First-principles data

| formula | symmetry | theory | result |
|---|---|---|---|
| BaLi2Ga | R-3m | PBEsol | density of states within about 0.2 eV of the Fermi energy 0.756 states/eV per atom; average band velocity magnitude at EF 3.790 10⁵ m/s |
| Co-Rh compound Co6Rh | No. 12 | r2SCAN | density of states within about 0.2 eV of the Fermi energy 0.769 states/eV per atom; spin polarization P close to the Fermi level -64.56 %; largest local magnetic moment (spin contribution) 1.989 μB |